According to DFT-r2SCAN, Mg7Hg8TcSe8S8 in R3m has a K0 of 53 GPa.